When Bi2(SeO3)2(SeO4) (No. 15) is calculated with HSEsol, the computed lowest direct bandgap is 5.22 eV, the computed band gap with SOC is 4.59 eV and the density is 6.13 g/cm³.